Calculated properties

| compound | symmetry | theory | result |
|---|---|---|---|
| monoclinic Ac1 F6 H2 Rb1 | C2/c, No. 15 | r²SCAN | DOS effective mass m_d* of the conduction band 0.49 m0; conduction-band effective DOS at room temperature 8.7e+18 cm^-3; energy difference between the first and second conduction bands 1.53 eV; effective mass of holes 9.4 m0; m_h* (DOS) 12 m0; effective density of states in the valence band at room temperature 9.9e+20 cm^-3 |
| La2Cu6Si3 | P-62m | r²SCAN | closest Cu–Si contact distance 2.35 Å; closest La–Cu contact distance 3.08 Å |
| monoclinic C10H22N4S2 | P21/c, No. 14 | r2SCAN+rVV10 | hole effective mass along the c axis 2.8 m0; hole eff. mass (b direction) 4.5 m0 |
| Lu2MgCrO6 | P-1 | HSE06 | calculated smallest valence-to-conduction band separation at the same k-point 2.71 eV |